VZnAl₂ [P4/mmm] by r2SCAN => mean Bader charge on vanadium atoms 0.38 e, mean Bader charge on zinc atoms -0.97 e, mean Bader charge on aluminum atoms 0.30 e
ThTiAsO [P4/nmm] by r2SCAN => mean Bader charge on thorium atoms 2.35 e, mean Bader charge on titanium atoms 0.86 e, mean Bader charge on arsenic atoms -1.84 e, mean Bader charge on oxygen atoms -1.38 e
TbAg₂O₄ [C2/c] by r2SCAN => mean Bader charge on silver atoms 1.01 e, mean Bader charge on terbium atoms 2.25 e, mean Bader charge on oxygen atoms -1.07 e
EuMo₂Ge₂N [P4/mmm] by r2SCAN => mean Bader charge on europium atoms 1.37 e, mean Bader charge on molybdenum atoms 0.82 e, mean Bader charge on germanium atoms -0.75 e, mean Bader charge on nitrogen atoms -1.51 e